Compound, Space group, System, Method, Remark, Result
monoclinic ordered Sn0.0625Ge0.125Si0.8125, Cm, "neutral Ge vacancy (V_Ge) (next to 1 Ge and 3 Si), 32 atoms/cell", r2SCAN, "doubtful: the cell, or its vacuum, may be too small for this result", average displacement of first-nearest-neighbor atoms away from the defect site 0.202 Å; largest atomic shift in the host crystal 0.862 Å
monoclinic ordered In0.4Ga0.2Al0.4As, C2, -, PBEsol, -, longitudinal acoustic velocity (polycrystalline average) 4.766 km s⁻¹; S-wave velocity of the polycrystalline material 2.659 km s⁻¹; θ_D^el 302.2 K
InGaNAs, Cm, "(010) surface, 9.2 Å film", r²SCAN+rVV10, -, E_vac − E_VBM 4.65 eV
tetragonal NiAgCu2, I4/mmm, "(100)-oriented surface, 7.5 Å slab", TM, doubtful, density of states within about 0.2 eV of the Fermi energy 0.622 states/eV per atom
monoclinic PdF5, C2/c, "neutral F self-interstitial (F_i), 36 atoms/cell", LDA, -, density of states within about 0.4 eV of the Fermi energy 0.791 states/eV per atom
orthorhombic In2AlP3, Cmc21, "(110)-oriented surface, 11.9 Å slab", mBEEF, doubtful: it includes the strain energy of another functional's geometry, specific surface energy 0.63 J/m^2
Al7P6As, Imm2, "neutral Al vacancy (site 2 of 4), 28-atom cell", PBEsol, "doubtful: the moment doesn't fit the electron count, so bands are partly filled on this k-mesh", net magnetic moment of the simulation cell (spin only) 1.15 μ_B; max. atomic spin moment m_s 0.221 μ_B
trigonal AgCu8In3, P3m1, -, HISS, -, density of states within about 0.4 eV of the Fermi energy 0.231 states/eV per atom
rhombohedral Ba2PtNi, R3m, -, HSE06, doubtful: it includes the strain energy of another functional's geometry, heat of formation -0.44 eV atom⁻¹
triclinic InGaAl4Sb6, P1, "neutral Al vacancy (V_Al) (site 4 of 4), 24-atom cell, chemical potentials of the pure elements", vdW-DF-cx, doubtful: it includes the strain energy of another functional's geometry, formation enthalpy 2.21 eV
monoclinic K2CdSnS4, C2, "S-site I (I_S) (site 2 of 2), with 25% iodine", rVV10, "doubtful: the moment doesn't fit the electron count, so bands are partly filled on this k-mesh", net magnetic moment of the simulation cell (spin only) 0.824 μ_B; max. atomic spin moment m_s 0.239 μ_B
orthorhombic Cd2HgSeTe2, Cmc21, -, HSE06, -, theoretical smallest direct gap 0.955 eV; orientationally averaged effective hole mass (harmonic average) 0.230 m_0